DFT results

When Ba2GaNbO6 (Fm-3m) is calculated with r²SCAN, the incompressibility is 170 GPa.
We ran HSE on Y3Sc2Ga2N7 (I4/mmm) and found that its computed smallest direct gap is 1.213 eV.
When Sr2NiP (Amm2) is calculated with LDA, the DOS within ~0.2 eV of EF is 0.704 states/eV per atom and the Fermi-surface average of vF is 2.478 10⁵ m/s.
We ran PBEsol+DMFT on SrTiPt2Al (I-4m2) and found that its largest paramagnetic-state d-shell local moment at long times is 0.313 Bohr magnetons, its largest instantaneous d-shell magnetic moment is 1.626 Bohr magnetons and its quasiparticle mass renormalization is 1.136.
When Lu2CCl2 (R-3m) is calculated with SevenNet-l3i5+D3(BJ) (machine-learned potential), the lowest q = 0 optical phonon frequency ν_opt (minus sign if imaginary) is 76.74 cm-1.
We ran PBE0 on Ba2SrBr6 (P-62m) and found that its computed smallest direct gap is 5.496 eV.
When Ta5NbC4 (P4/m) (under an applied pressure of 3 GPa) is calculated with GGA-PBEsol, the computed electronic band gap is 0.00 eV.
When HfVSi2O7 (C2) (under an applied pressure of 4.5 GPa) is calculated with HSE, the maximum distance from Si to its first-shell neighbors is 1.627 angstrom and the ΔV/V0 is -2.640 %.
When LuTaS4 (C2/c) (+1.5% axial strain in the [001] direction) is calculated with HSE12+SOC, the computed smallest direct gap is 1.710 eV, the strain-induced change in total energy is 2.002 meV per atom and the uniaxial stress (tension positive) is 2.045 GPa.
When Cd4ZnHgSe6 (P1) is calculated with PET-OMat-S+D3(BJ) (machine-learned potential), the Voigt–Reuss–Hill shear modulus is 15.72 GPa, the Young's modulus (Voigt–Reuss–Hill average) is 42.75 GPa, the ω_max(Γ) of the simulation cell is 202.7 cm-1, the alloy formation enthalpy from the Cc parent compounds Cd2HgSe3 and Cd2ZnSe3 is 3.039 meV per atom, the polycrystalline Poisson's ratio ν (Hill average) is 0.360 and the polycrystalline longitudinal sound velocity is 3.478 km/s.
When AlNH2 (P3m1) is calculated with LDA, the average volume per atom is 9.3 Å3/atom.
We ran GGA-PBEsol on Hf2ZnN (R-3m) and found that its θD from the mean sound velocity is 360.2 K.